Simulation summary

When Na2BaSiSe4 in I-42m is calculated with DFT-LDA, the theoretical bandgap energy is 2.12 eV.